compound & case & method & remark & result \\
\hline
polar orthorhombic (Pca21) ZrO2 with Ca on 3.12% of the cation sites and W on 3.12% of the cation sites & stress-free, one quasi-random Zr30CaWO64 cell, uniform polarization reversal through the tetragonal structure & DFT-LDA & not checked against measurements & energy barrier to polarisation reversal, ΔE_b 32.0 meV per formula unit; energy of the switched state relative to the initial state, with the dopant sites unchanged -3.0 meV per formula unit; P_sp (half the switching charge along c) 56.0 μC cm⁻² \\
polar orthorhombic (Pca21) HfO2 with Sc on 12.5% of the cation sites and compensating vacancies on 3.12% of the O sites & (111) film at -2% biaxial strain, one quasi-random Hf28Sc4O62 cell, uniform polarization reversal through the tetragonal structure & r2SCAN+rVV10 & not checked against measurements; includes an atom's hop to another site; the tetragonal structure is distorted & energy barrier to polarisation reversal, ΔE_b 56.8 meV per formula unit; energy of the switched state relative to the initial state, with the dopant sites unchanged 18.1 meV per formula unit; P_sp (half the switching charge along c) 52.2 μC cm⁻²; spontaneous polarization along the film normal 31.1 μC cm⁻² \\
polar orthorhombic (Pca21) HfO2 with La on 6.25% of the cation sites and V on 6.25% of the cation sites & stress-free, one quasi-random Hf28La2V2O64 cell, uniform polarization reversal through the tetragonal structure & r2SCAN+rVV10 & not checked against measurements; the tetragonal structure is distorted & energy barrier to polarisation reversal, ΔE_b 17.5 meV per formula unit; energy of the switched state relative to the initial state, with the dopant sites unchanged -5.6 meV per formula unit; P_sp (half the switching charge along c) 43.7 μC cm⁻² \\
wurtzite ZnO doped with 25% Ca on the cation sites & (0001) film at -2% biaxial strain, one quasi-random Zn36Ca12O48 cell, uniform polarization reversal through the layered hexagonal structure & r2SCAN+rVV10 & not checked against measurements & energy barrier to polarisation reversal, ΔE_b 177.3 meV per formula unit; energy of the switched state relative to the initial state, with the dopant sites unchanged 5.8 meV per formula unit; P_sp (half the switching charge along c) 80.5 μC cm⁻² \\